Within r²SCAN+rVV10 and r²SCAN, Ca4Sb2S in I-42d is found to have a mean longitudinal polar phonon of 22 meV.
Within r2SCAN, AgHf2TeO8 in Cmmm is found to have a mean on site force constant (Ag) of 198 N/m, a mean on site force constant (Hf) of 327 N/m, a mean on site force constant (Te) of 693 N/m and a mean on site force constant (O) of 222 N/m.
Within r²SCAN + spin-orbit coupling, electron carriers in tantalum(III) nitride in I41md (remark: The undoped crystal's own electrons and holes change the coefficient by 10 μV/K or more up to 10¹⁸ per cm³ at 600 K and up to 10¹⁹ at 900 K, and the second set's often at heavier doping and lower temperature too. Those values, of which some even have their sign reversed, hang on the gap, and on giving electrons and holes the same relaxation time. r2SCAN usually makes a gap too narrow. HSE06 gives these bands a gap of 0.75 eV) is found to have a Seebeck coefficient at 600 K (doping 1e+18 per cm³) of -496 μV/K, a Seebeck coefficient at 600 K (doping 1e+19 per cm³) of -448 μV/K, a Seebeck coefficient at 600 K (doping 1e+20 per cm³) of -263 μV/K and a Seebeck coefficient at 600 K (doping 1e+21 per cm³) of -128 μV/K.
Ba2MgAsP in Cmc21 was studied in r²SCAN and r²SCAN+rVV10, where its static permittivity equals 16.